{"compound": "3C-SiC(110)", "space_group": "F-43m", "system": "10.8 Å film, hydrogen-capped", "method": "PET-MAD-S 1.6 (machine-learned potential)", "surface energy referenced to the bulk and molecular H2 [J/m2]": 0.072}
{"compound": "zinc-blende SnGe(110)", "system": "4.4 Å film, hydrogen-capped", "method": "MACE-MPA-0 (machine-learned potential)", "surface energy referenced to the bulk and molecular H2 [J/m2]": 0.350}
{"compound": "Si-I(110)", "system": "3.8 Å film, hydrogen-capped", "method": "revTPSS", "remark": "doubtful: it includes the strain energy of another functional's geometry", "surface energy referenced to the bulk and molecular H2 [J/m2]": 0.078}
{"compound": "2H-SiGe(10-10)", "system": "16.9 Å film, hydrogen-capped", "method": "PBEsol", "surface energy referenced to the bulk and molecular H2 [J/m2]": 0.287}
{"compound": "R8 Ge", "space_group": "R-3", "system": "(10-10) surface, 3.6 Å film, hydrogen-capped", "method": "RPBE", "remark": "doubtful: it includes the strain energy of another functional's geometry", "surface energy referenced to the bulk and molecular H2 [J/m2]": 0.134}
{"compound": "SiSn", "space_group": "Pmma", "system": "(001) surface, 12.2 Å film, hydrogen-capped", "method": "r2SCAN", "surface energy referenced to the bulk and molecular H2 [J/m2]": 0.923}
{"compound": "Si2GeSn", "space_group": "P3m1", "system": "(11-20) surface, 4.1 Å film, hydrogen-capped", "method": "PBEsol", "remark": "doubtful: it includes the strain energy of another functional's geometry", "surface energy referenced to the bulk and molecular H2 [J/m2]": 0.224}
{"compound": "Sn2GeSi(11-20)", "space_group": "R3m", "system": "4.3 Å film, hydrogen-capped", "method": "RPBE", "surface energy referenced to the bulk and molecular H2 [J/m2]": 0.213}
{"compound": "SnSiGe2", "space_group": "R3m", "system": "(11-20) surface, 6.2 Å film, hydrogen-capped", "method": "WC", "surface energy referenced to the bulk and molecular H2 [J/m2]": 0.167}